α-cristobalite SiO2(101) with 4.9 single silanols per nm², band of the O-H stretch of weakly hydrogen-bonded OH bonded to Si (3 modes per cell) at the reacting site after the step O-MoCl4* + BEt3 → O-MoEtCl3* + BEt2Cl (earlier: MoCl5 binds at O-H and loses Cl as HCl), 1.6 nm² cell; rev-vdW-DF2 (remark: the product may have lower forms); ⟨d⟩ of the stretching bonds: 0.976 Å